With an optimally tuned hybrid with spin-orbit coupling, we obtain for rhombohedral MgZn2O3 [R3m, rhombohedral] a min. direct gap minus Eg (optimally tuned hybrid DFT) of 0.00 eV, a SR exact-exchange weight from optimal tuning of 33.4 % and a quadratic spread of the Wannier function used to tune the functional of 0.88 Å².